DFT results

H-terminated Si(001)-(2×1) with nonrebonded SB steps, reaction PH3(g) + H* → PH2* + H2(g) (exchange with a surface group; the two bonds swap partners) at a surface Si atom at a step's edge, A = 4.73 nm² per surface cell; transition-state theory on ωB97M-V//r2SCAN+rVV10 (remark: not checked against measurements); log rate (base 10, s⁻¹ per free site) with the gas at 1 Torr as the initial state, at 400 °C: -15.2; log rate (base 10, s⁻¹ per free site) with the gas at 1 Torr as the initial state, at 600 °C: -11.0; log rate (base 10, s⁻¹ per free site) with the gas at 1 Torr as the initial state, at 800 °C: -8.4; log rate (base 10, s⁻¹ per free site) with the gas at 1 Torr as the initial state, at 1000 °C: -6.6; log10(k/s⁻¹) from the adsorbed state at 400 °C: -8.1; log10(k/s⁻¹) from the adsorbed state at 600 °C: -3.7